Computed values

otherwise clean GaAs(001)-β2(2×4), reaction C(CH3)3* → H* + CH2C(CH3)2(g) (β-hydride elimination; the group's β H atom goes to the Ga atom that bore the alkyl) at a threefold atom at the trench's edge and the dimer atom that it bears (Ga-C(CH3)3 and bare As), 2.55 nm² cell
functional: r2SCAN+rVV10
zero-point correction to the activation barrier: -0.21 eV
zero-point correction to the reaction energy (to the separated products): -0.17 eV

O vacancy with extra NH, near the a-HfO2/a-InGaZn4O7 interface, depth in a-HfO2 = 0.2 Å, relative to interface 1
functional: TASK
remark: one site in one model; one charge is only metastable; the glass itself may hold the carrier; the passivant doesn't stay bonded at the defect; the defect moves or rebonds away from this site; a nearby site is lower; a lower state of another sort isn't counted; includes a wider rearrangement of the stack; an unsure charge correction; the same calculation in HSE06 missed its lab check
transition level above valence band of amorphous InGaZn4O7 (+6/+5): -0.26 eV

gas-phase silyl group transfer between TaBr5 and Si2Cl6 producing Ta(SiCl3)Br4 and SiBrCl3
functional: r2SCAN-D4//ωB97X-D3(BJ)
remark: not checked against measurements; an atom bridges the metal and another atom in the product
reaction enthalpy at 298 K: 40.4 kJ/mol

clean (110) surface of molybdenum, N atom (in C10H24N3W; bonded to C and W, and to Mo of the surface) of reacted W(NtBu)2(NMe2)2 (split into C10H24N3W (on Mo) and C2H6N (on Mo)), 0.65 nm⁻² coverage
functional: PBEsol ΔSCF on r2SCAN+rVV10 geometries
remark: its lab check passed, but had no case like this; other products may be lower
core-level N 1s binding energy (from the Fermi level, calibrated to one measured line): 397.53 eV

niobium(IV) carbide (#225), vacancy-assisted indium migration, substitutional on the Nb site, paired with V_Nb
functional: r²SCAN
remark: not checked against measurements
solute-vacancy binding energy (positive if they attract): -0.10 eV

an O vacancy near the interface of amorphous SiO2 on β-Ga2O3(-201), 5.1 Å into the amorphous SiO2 from interface 1, total charge 0, reaction: Si-Si + a free H atom → Si• + H-Si, or a bridge of H
functional: r2SCAN + transition-state theory with a kT/h prefactor
remark: one path at one site in one model; not checked against measurements
log10 of the zero-point-corrected reverse rate per second (at 125 °C): -1.0
log10 of the zero-point-corrected reverse rate per second (at 400 °C): 4.9

aqueous oxidation of the Ge-Ge bond of Ge(OGeH3)2(GeH3)-GeH3 (a cluster model of germanium under its native oxide) by HO2⁻, stepwise oxidative pathway, 1 M etchant, 3 added explicit waters
functional: r2SCAN-D4/SMD//B3LYP-D4
remark: this method missed its lab check
Gibbs energy of the reactant complex relative to the separated reactants (25 °C): 16.9 kJ/mol
Gibbs energy of the intermediate relative to the separated reactants (adduct, 25 °C): 10.0 kJ/mol
Gibbs energy of the second transition state relative to the separated reactants (Ge-O forms, Ge-Ge breaks and O-O breaks, 25 °C): 26.7 kJ/mol
Gibbs energy of the product complex relative to the separated reactants (25 °C): -362.9 kJ/mol

In-Ga-O in the amorphous phase (In:Ga at. ratio 1:5), Ga atom (bonded to 4 O; 3.34 Å from the defect) at interstitial H (charge -1; as a hydroxyl; nearest metals Ga at 2.3 Å, Ga at 2.5 Å, Ga at 2.6 Å, Ga at 2.7 Å and Ga at 2.7 Å)
functional: LAK on r2SCAN geometries
remark: such values missed their lab check; a learned potential made the glass; metals trap two of the electrons, and in HSE06 such forms are almost never as stable as charge +1; includes a lasting rearrangement of the glass
quadrupole coupling C_Q of ⁷¹Ga: 16.8 MHz